Calculated properties

[r2SCAN+U] monoclinic WNiSiO6 (space group P21, no. 4): highest magnetic moment on any atom = 1.69 Bohr magnetons, magnetic polarization J = 0.00 T, lowest energy among non-FM spin configurations, referenced to FM = -3 meV per magnetic atom
[r²SCAN] orthorhombic CoPd5Ge3 (cobalt palladium germanide) (space group Amm2, no. 38): highest magnetic moment on any atom = 2.00 Bohr magnetons, magnetic polarization J = 0.00 T, abs(P(E_F)) = 0.00 %, lowest energy among non-FM spin configurations, referenced to FM = -15 meV per magnetic atom
[r²SCAN] hexagonal CoB (cobalt boride) (space group P-6m2, no. 187): highest magnetic moment on any atom = 0.40 Bohr magnetons, magnetic polarization J = 0.00 T, abs(P(E_F)) = 0.00 %, lowest energy among non-FM spin configurations, referenced to FM = -13.1 meV per magnetic atom
[r2SCAN+U] orthorhombic Ag4Cu3F10 (silver copper fluoride) (space group Immm, no. 71): highest magnetic moment on any atom = 0.80 Bohr magnetons, magnetic polarization J = 0.00 T
[r²SCAN] orthorhombic Cu2NbO3 (copper niobium oxide) (space group Pca21, no. 29) (remark: the magnetic order is undecided): highest magnetic moment on any atom = 0.65 Bohr magnetons, magnetic polarization J = 0.05 T, abs(P(E_F)) = 56 %, lowest energy among non-FM spin configurations, referenced to FM = 1 meV per magnetic atom
[r²SCAN] Co6B (space group P21/m) (remark: the magnetic order is undecided): highest magnetic moment on any atom = 2.07 Bohr magnetons, magnetic polarization J = 1.63 T, abs(P(E_F)) = 66 %, lowest energy among non-FM spin configurations, referenced to FM = 0.0 meV per magnetic atom
[r2SCAN+rVV10] monoclinic PdZrF8 (palladium zirconium fluoride) (space group Cm, no. 8) (remark: the magnetic order is undecided): highest magnetic moment on any atom = 0.15 Bohr magnetons, magnetic polarization J = 0.00 T, abs(P(E_F)) = 98 %, lowest energy among non-FM spin configurations, referenced to FM = 0.0 meV per magnetic atom
[r²SCAN] monoclinic VMn5C2 (vanadium manganese carbide) (space group P21/m, no. 11): highest magnetic moment on any atom = 2.78 Bohr magnetons, magnetic polarization J = 0.00 T, abs(P(E_F)) = 0.00 %
[r²SCAN] GdCu3O3 (space group P2/c) (remark: the magnetic order is undecided): highest magnetic moment on any atom = 6.86 Bohr magnetons, magnetic polarization J = 0.00 T, lowest energy among non-FM spin configurations, referenced to FM = -4 meV per magnetic atom
[r²SCAN] tetragonal Ba2CuO5B (space group I-42m, no. 121): highest magnetic moment on any atom = 0.75 Bohr magnetons, magnetic polarization J = 0.09 T, abs(P(E_F)) = 100 %, lowest energy among non-FM spin configurations, referenced to FM = 10 meV per magnetic atom
[r²SCAN] tetragonal intermetallic Fe2CoCu (space group P4/mmm, no. 123): highest magnetic moment on any atom = 3.05 Bohr magnetons, magnetic polarization J = 1.94 T, abs(P(E_F)) = 49 %, lowest energy among non-FM spin configurations, referenced to FM = 50 meV per magnetic atom
[r²SCAN] monoclinic Zn3AlCrN4 (zinc aluminum chromium nitride) (space group P21/c, no. 14): highest magnetic moment on any atom = 2.53 Bohr magnetons, lowest energy among non-FM spin configurations, referenced to FM = -3 meV per magnetic atom
[r²SCAN] cubic intermetallic Co4ZnGa3 (space group Im-3m, no. 229): highest magnetic moment on any atom = 0.92 Bohr magnetons, magnetic polarization J = 0.00 T, abs(P(E_F)) = 0.00 %, lowest energy among non-FM spin configurations, referenced to FM = -33 meV per magnetic atom
[r2SCAN+U] trigonal MgMnScO4 (magnesium manganese scandium oxide) (space group P31m, no. 157) (remark: the magnetic order is undecided): highest magnetic moment on any atom = 3.24 Bohr magnetons, magnetic polarization J = 0.20 T
[HSE] cubic Li3FeN2 (lithium iron nitride) (space group Ia-3, no. 206): highest magnetic moment on any atom = 3.55 Bohr magnetons, magnetic polarization J = 0.00 T, lowest energy among non-FM spin configurations, referenced to FM = -387 meV per magnetic atom
[r²SCAN] ErCrCoSi2 (space group Cmme) (remark: 4f moments left out; the magnetic order is undecided): highest magnetic moment on any atom = 2.75 Bohr magnetons, magnetic polarization J = 0.05 T, abs(P(E_F)) = 24 %, lowest energy among non-FM spin configurations, referenced to FM = -82 meV per magnetic atom
[HSE] monoclinic NiB2O4 (space group C2/c, no. 15): highest magnetic moment on any atom = 1.73 Bohr magnetons, magnetic polarization J = 0.00 T, lowest energy among non-FM spin configurations, referenced to FM = -6 meV per magnetic atom
[r2SCAN+U] orthorhombic CaFeRuO4 (calcium iron ruthenium oxide) (space group Pmmn, no. 59): highest magnetic moment on any atom = 3.86 Bohr magnetons, magnetic polarization J = 0.00 T, lowest energy among non-FM spin configurations, referenced to FM = -1 meV per magnetic atom
[r2SCAN+rVV10] FeScSe3 (space group P-1) (remark: the magnetic order is undecided): highest magnetic moment on any atom = 3.33 Bohr magnetons, lowest energy among non-FM spin configurations, referenced to FM = -414 meV per magnetic atom
[r2SCAN+rVV10] triclinic CrAlGeSe5 (space group P-1, no. 2): highest magnetic moment on any atom = 2.95 Bohr magnetons, magnetic polarization J = 0.00 T, lowest energy among non-FM spin configurations, referenced to FM = -8 meV per magnetic atom
[r2SCAN+U] orthorhombic La4Cu4O9 (lanthanum copper oxide) (space group Pmm2, no. 25): highest magnetic moment on any atom = 0.63 Bohr magnetons, magnetic polarization J = 0.00 T, lowest energy among non-FM spin configurations, referenced to FM = -33.8 meV per magnetic atom
[r²SCAN] monoclinic Ba5C2F2 (space group C2/m, no. 12): highest magnetic moment on any atom = 0.05 Bohr magnetons, magnetic polarization J = 0.02 T, abs(P(E_F)) = 16 %
[r2SCAN+U] Na2Cu3O4 (space group C2/m): highest magnetic moment on any atom = 0.62 Bohr magnetons, magnetic polarization J = 0.00 T, lowest energy among non-FM spin configurations, referenced to FM = -16 meV per magnetic atom
[r2SCAN+U] cubic CrV3O6 (chromium vanadium oxide) (space group Ia-3, no. 206) (remark: the magnetic order is undecided): highest magnetic moment on any atom = 2.46 Bohr magnetons, magnetic polarization J = 0.00 T, lowest energy among non-FM spin configurations, referenced to FM = -6 meV per magnetic atom